DFT (LDA) predicts that Cs2TlI3 [Immm] has a me* of 0.54 mₑ. HSEsol gives Li2CdGeS3Se [Cm] a me* of 0.24 mₑ. DFT (r2SCAN) gives AsBr5Sr4 [C2/m] a me* of 0.51 mₑ. TASK gives C2CuKN2 [R-3m] a me* of 1.20 mₑ. DFT-PBEsol gives Al2Ga2N7Sc3 [R3m] (+1.2% axial strain in the [11-20] direction) (remark: doubtful: the result may have an error that comes from the set-up or the analysis) a me* of 0.38 mₑ. rVV10 predicts that C3H9ClSi [P2_1/m] (P = 2 GPa) (remark: doubtful) has a me* of 0.58 mₑ. TASK predicts that MoS4Sr [I4_1/amd] ((001) biaxial strain, ε∥ = +4.5%, ε⊥ = 0) has a me* of 0.86 mₑ. DFT (r2SCAN) gives MoO12Y6 [R-3] (remark: doubtful: the result may have an error that comes from the set-up or the analysis) a me* of 6.25 mₑ. hybrid DFT (HSE06) gives Al5AsGaN5 [P1] a me* of 0.27 mₑ. DFT-PBEsol gives Pb7S6Te [R-3m] (remark: doubtful: the gap is so narrow that the bands may be inverted) a me* of 0.12 mₑ. BEEF-vdW predicts that CaIn2O4 [Fd-3m] has a me* of 0.31 mₑ. MGGAC predicts that LiNbFeSn [F-43m] has a me* of 0.44 mₑ.